Task: estimate the r²SCAN result for Hf2KBTe2 (P-3m1, #164).
Answer: G 40 GPa and Young modulus 100 GPa

Task: estimate the r2SCAN+rVV10 result for Sr5Pt4Sb4Cl2 (R-3m).
Answer: G 23 GPa and Young modulus 60 GPa